Within MACE-MPA-0 (machine-learned potential), GaRuMnNb (space group F4̄3m) (-1.5% biaxial strain in the (001) plane) is found to have a volume of 14.3 Å³ per atom.
Within SOGGA11, Na2CuPS4 (space group I-42m) is found to have a volume of 24.1 Å³ per atom.
Within B3PW91, AlGaSTeSe (space group P1) (-1.5% biaxial strain in the (100) plane) is found to have an absorption edge at α = 10 μm⁻¹ of 3.683 eV, a R at 589 nm of 19.87 %, a n at 589 nm of 2.608, a k at 589 nm of 0.000, a n at 193 nm of 2.788 and a k at 193 nm of 2.113.
Within HSEsol+SOC, TaZrMg₂N₄ (space group Imma) (Imma order with 46% unlike pairs) is found to have a DOS within ~0.4 eV of EF of 0.175 states/eV per atom.
InBiO2 (space group C2/c) was studied in r²SCAN, where its DOS within ~0.2 eV of EF equals 0.131 states/eV per atom.
Within GAM, Ag₂Mn₃Ru (space group Pm) is found to have a net magnetic moment μ of 0.66 μB per atom.
Within r²SCAN, AuIn₃Ag₁₂ (space group Fmm2) is found to have a lattice constant a of 9.608 Å, a lattice parameter b of 11.88 Å, a unit cell dimension c of 10.12 Å, a crystallographic density Dx of 10.55 g/cc and an average distance from each atom to its closest neighbor of 2.919 Å.
Sc6N (space group P-31m) was studied in r²SCAN, where its DOS within ~0.2 eV of EF equals 1.585 states/eV per atom.
Sn₂VSe₆ (space group C2/m) (+2% uniaxial strain along [010]) was studied in r2SCAN+D3(BJ), where its volume equals 24.3 Å³ per atom.
Within r²SCAN, Ni₂Co (space group Cmcm) is found to have a volume of 10.6 Å³ per atom.
V2NiAl2B2 (space group Cmmm) (-1% biaxial strain in the (001) plane) was studied in r²SCAN, where its DOS within ~0.2 eV of EF equals 0.575 states/eV per atom, its strain energy equals 2.636 meV per atom and its average in-plane stress (σxx + σyy)/2 (tensile > 0) equals -4.025 GPa.
Within HSEsol, Sr2Mn4PbSi3 (space group Amm2) is found to have a net magnetic moment μ of 1.48 μB per atom.
cobalt metaborate (space group C2/c) (spins parallel) was studied in DFT-LDA, where its maximum local spin moment equals 2.547 μ_B.
FeMoV (space group P4/nmm) was studied in GGA-PBEsol, where its net magnetic moment μ equals 0.51 μB per atom.
InGa3N2As2 (space group P3m1) was studied in AM05, where its calculated band gap equals 0.00 eV.
Within GGA-PBEsol, ordered Mg₀.₅Zn₀.₅O (space group I4̄2d) (-0.75% biaxial strain in the (001) plane) is found to have an εs of 7.3.
AgAl2Te4 (space group P-42m) was studied in HSE, where its bulk modulus B equals 29 GPa.
Zn₃Cr (space group I4/mmm) (spins alternating (001) planes) was studied in GGA-PBEsol, where its DOS within ~0.4 eV of EF equals 0.739 states/eV per atom, its maximum local spin moment equals 2.722 μ_B and its energy difference ΔE relative to the ferromagnetically initialised solution equals 139.5 meV per Cr atom.
Sn₇S₅Se₂ (space group C2/m) was studied in MACE-MPA-0 (machine-learned potential), where its bulk modulus B equals 54 GPa.
manganese sulfide (space group I4̄m2) was studied in SCAN, where its net magnetic moment μ equals 0.00 μB per atom.
TiTaCo2Al4 (space group Pmm2) was studied in PET-OMat-S (machine-learned potential), where its volume equals 14.3 Å³ per atom.
Ni₂Sr₂As₂N (space group C2/m) (+2% uniaxial strain along [001]) was studied in r2SCAN-L, where its calculated band gap equals 0.00 eV.
Within GGA-PBEsol, ZnHf₅ (space group P4/mmm) is found to have a min. optical phonon freq. at Γ (imag. as negative) of 57.31 cm⁻¹.
Within HSE06+BSE, AlAgSiS₄ (space group I4̄) is found to have an Eb (lowest direct exciton) of 0.331 eV and a BSE refractive index at 589 nm of 2.477.
ordered InP₀.₈₇₅As₀.₁₂₅ (space group Fmm2) was studied in GGA-PBEsol, where its direction-averaged hole mass mh (harmonic mean) equals 0.091 m_0.
In₄Ag₃LiBa₂ (space group P4̄m2) was studied in GGA-PBEsol, where its volume equals 26.0 Å³ per atom.
In the lab, Sc2CCl2 (P-3m1) shows a = 3.399, c = 8.858 Å (1T). Within rVV10, 1T-Sc₂CCl₂ is found to have a crystallographic density Dx of 3.139 g/cc, an average distance from each atom to its closest neighbor of 2.449 Å, a lattice constant a of 3.452 Å, a unit cell dimension c of 8.858 Å and a mean distance between the scandium site and the 6 closest atoms of 2.475 Å.
WHfO₅ (space group Cm) was studied in HSE, where its calculated lowest direct band-gap energy E_dir equals 2.155 eV.
NpAsS (space group P4/nmm) was studied in HSE, where its DOS within ~0.2 eV of EF equals 0.216 states/eV per atom, its spin polarization near EF equals 39.15 % and its maximum local spin moment equals 3.515 μ_B.
Sc₂BaSe₄O₁₂ (space group P1̄) was studied in MACE-MPA-0 (machine-learned potential), where its formation energy from the elements equals -2.02 eV atom⁻¹.
A sheet of BiSbSe3 was studied in HSE06@PBE, where its calculated band gap equals 1.10 eV.
MgO10 (space group P4/mmm) was studied in rev-vdW-DF2, where its volume equals 10.7 Å³ per atom.